DFT results

the tetragonal intermetallic RuCuAl4 (100) surface [I422, no. 97] (8.9 Å slab) was studied in GGA-PBE, where its electronic DOS in a window of about ±0.2 eV centered on the Fermi energy equals 0.563 states/eV per atom.
Within BLYP, the rock-salt scandium monosulfide (110) surface [Fm-3m, no. 225] (10.9 Å slab) is found to have an electronic DOS in a window of about ±0.2 eV centered on the Fermi energy of 0.551 states/eV per atom.
orthorhombic cobalt nickel germanide CoNiGe2 [Pmc21, no. 26] was studied in DFT-LDA, where its electronic DOS in a window of about ±0.2 eV centered on the Fermi energy equals 0.399 states/eV per atom.
Within PBE+D3(BJ), an isolated sheet of 1T'-molybdenum ditelluride (2-layer) is found to have an electronic DOS in a window of about ±0.2 eV centered on the Fermi energy of 0.313 states/eV per atom.
A (100) surface slab of calcium monosilicide (CaSi) (roughly 11 Å in thickness, outermost Ca sites occupied by Y) was studied in GGA-PBEsol, where its electronic DOS in a window of about ±0.2 eV centered on the Fermi energy equals 0.720 states/eV per atom.
Within DFT-LDA, an isolated sheet of orthorhombic WCTe [Cmc21, no. 36] (2-layer) is found to have an electronic DOS in a window of about ±0.2 eV centered on the Fermi energy of 0.460 states/eV per atom.
GaSb [I-4m2] was studied in GGA-PBEsol, where its electronic DOS in a window of about ±0.2 eV centered on the Fermi energy equals 0.396 states/eV per atom and its mean Fermi speed equals 12.05 10⁵ m/s.
Within DFT-LDA, an isolated sheet of rhombohedral ferrous chloride (FeCl2) [R-3m, no. 166] (number of layers: 1) is found to have an electronic DOS in a window of about ±0.2 eV centered on the Fermi energy of 0.834 states/eV per atom, a spin polarization around the Fermi energy of -100 % and a maximum spin magnetic moment on a single atom of 3.482 Bohr magnetons.
the monoclinic hafnium titanium nitride HfTi5N6 (100) surface [C2/m, no. 12] (12.9 Å slab) was studied in r²SCAN, where its electronic DOS in a window of about ±0.2 eV centered on the Fermi energy equals 0.432 states/eV per atom.
Within GGA-PBEsol, a (11-20) surface slab of zirconium tungsten carbide ZrWC2 (≈9-Å-thick layer with the outermost W substituted by V, indices in the ordered crystal's lattice basis) is found to have an electronic DOS in a window of about ±0.2 eV centered on the Fermi energy of 0.369 states/eV per atom, a spin polarization around the Fermi energy of 28.99 % and a maximum spin magnetic moment on a single atom of 0.411 Bohr magnetons.
the B27 titanium monosilicide (010) surface (7.2 Å slab) was studied in GGA-PBE, where its electronic DOS in a window of about ±0.2 eV centered on the Fermi energy equals 0.650 states/eV per atom.
The (100) surface of FeNiB2 [Pmn21] (9.2 Å film) was studied in GGA-PBE (remark: doubtful), where its electronic DOS in a window of about ±0.2 eV centered on the Fermi energy equals 0.483 states/eV per atom.
the tetragonal intermetallic VAu4 (110) surface [I4/m, no. 87] (9.2 Å slab) was studied in GGA-PBEsol, where its electronic DOS in a window of about ±0.2 eV centered on the Fermi energy equals 0.928 states/eV per atom, its spin polarization around the Fermi energy equals 67.35 % and its maximum spin magnetic moment on a single atom equals 2.403 Bohr magnetons.
the orthorhombic GeSi2C2Sn (100) surface [Imm2, no. 44] (4.7 Å slab) was studied in GGA-PBEsol, where its electronic DOS in a window of about ±0.2 eV centered on the Fermi energy equals 0.364 states/eV per atom.
A (001) surface slab of intermetallic NiCu6 (~8 Å thick ({311} of the parent cubic lattice), outermost Cu replaced by Ag) was studied in DFT-LDA, where its electronic DOS in a window of about ±0.2 eV centered on the Fermi energy equals 0.394 states/eV per atom.
the CsCl-type RhIn (110) surface (11.3 Å slab) was studied in GGA-PBEsol, where its electronic DOS in a window of about ±0.2 eV centered on the Fermi energy equals 0.408 states/eV per atom.